When ZrZnInAl (space group Pmmm, No. 47) is calculated with DFT-HSE06, the density of electronic states g(E) within roughly 0.2 eV on either side of the Fermi level is 0.217 states/eV per atom and the mean carrier speed at the Fermi energy is 9.492 10⁵ m/s.
We ran DFT-HSE06 on rhombohedral Bi ((112̄0) biaxial strain, ε = +0.8%) and found that its density of electronic states g(E) within roughly 0.2 eV on either side of the Fermi level is 0.047 states/eV per atom, its strain energy is 0.892 meV/atom and its average in-plane stress (tensile positive) is 0.479 GPa.
We ran DFT-PBEsol on Hf4CN (space group Cmmm) and found that its density of electronic states g(E) within roughly 0.2 eV on either side of the Fermi level is 0.481 states/eV per atom, its G_VRH is 106.4 GPa, its aggregate Young's modulus Y (VRH) is 270.4 GPa, its directionally averaged bare plasma frequency is 4.097 eV, its ⟨ρλ⟩ (orientational average) is 14.04 10⁻¹⁶ Ω m² and its Voigt-Reuss-Hill Poisson ratio ν_VRH is 0.270.
When AlTi (space group Cmme, No. 67) is calculated with mBEEF, the density of electronic states g(E) within roughly 0.2 eV on either side of the Fermi level is 0.936 states/eV per atom and the mean carrier speed at the Fermi energy is 2.510 10⁵ m/s.
We ran PBEsol+D3(BJ) on In₃S (space group R3̄m, No. 166) and found that its density of electronic states g(E) within roughly 0.2 eV on either side of the Fermi level is 0.350 states/eV per atom and its mean carrier speed at the Fermi energy is 8.990 10⁵ m/s.
When BaAgAu₂Ga (space group I4̄m2, No. 119) is calculated with DFT-r2SCAN, the density of electronic states g(E) within roughly 0.2 eV on either side of the Fermi level is 0.388 states/eV per atom, the directionally averaged bare plasma frequency is 4.904 eV, the ab-plane unscreened plasma frequency is 5.341 eV, the c-axis Drude plasma frequency is 3.886 eV, the ⟨ρλ⟩ (orientational average) is 15.98 10⁻¹⁶ Ω m² and the in-plane ρλ product is 13.50 10⁻¹⁶ Ω m².
When Mg₃Pt₂Au (space group P4/mmm, No. 123) is calculated with AM05, the density of electronic states g(E) within roughly 0.2 eV on either side of the Fermi level is 0.244 states/eV per atom, the G_VRH is 52.31 GPa, the aggregate Young's modulus Y (VRH) is 136.8 GPa, the C11 is 185.2 GPa, the C12 is 77.43 GPa and the C13 is 100.6 GPa.
When Pt2MgGa (space group P4/mmm) (on the lattice of Pt2AgGa) is calculated with DFT-PBEsol, the density of electronic states g(E) within roughly 0.2 eV on either side of the Fermi level is 0.245 states/eV per atom.
We ran WC on Sc₃O (space group P6₃22, No. 182) and found that its density of electronic states g(E) within roughly 0.2 eV on either side of the Fermi level is 1.445 states/eV per atom.
When YAu₂Cd (space group Fm3̄m, No. 225) is calculated with rev-vdW-DF2, the density of electronic states g(E) within roughly 0.2 eV on either side of the Fermi level is 0.524 states/eV per atom and the mean carrier speed at the Fermi energy is 7.330 10⁵ m/s.
We ran HSEsol on trigonal Ti₂C (space group R3̄m, No. 166) and found that its density of electronic states g(E) within roughly 0.2 eV on either side of the Fermi level is 0.509 states/eV per atom and its mean carrier speed at the Fermi energy is 3.660 10⁵ m/s.
We ran rSCAN on CuO (space group P42/mmc) (-2.4% uniaxial strain along [100], other dimensions held) and found that its density of electronic states g(E) within roughly 0.2 eV on either side of the Fermi level is 0.553 states/eV per atom and its mean carrier speed at the Fermi energy is 2.968 10⁵ m/s.
When Zn₃HgS₃Te (space group Pmm2, No. 25) (constrained to the Cd₃HgS₃Te lattice) is calculated with DFT-PBEsol, the density of electronic states g(E) within roughly 0.2 eV on either side of the Fermi level is 0.052 states/eV per atom.
When NbV3CN3 (space group P3m1) (on the lattice of NbW3CN3) is calculated with r²SCAN+D3(BJ)-ATM (remark: doubtful: the average over energy may be far from the value at the Fermi level itself, and can even change the other way), the density of electronic states g(E) within roughly 0.2 eV on either side of the Fermi level is 0.527 states/eV per atom.
We ran DFT (LDA) on Y₃TiO (space group Pm3̄m, No. 221) and found that its density of electronic states g(E) within roughly 0.2 eV on either side of the Fermi level is 1.240 states/eV per atom and its largest local magnetic moment (spin contribution) is 0.000 μ_B.
We ran HSE03 on ZrRhPdAl (space group F4̄3m, No. 216) and found that its density of electronic states g(E) within roughly 0.2 eV on either side of the Fermi level is 0.568 states/eV per atom and its mean carrier speed at the Fermi energy is 4.858 10⁵ m/s.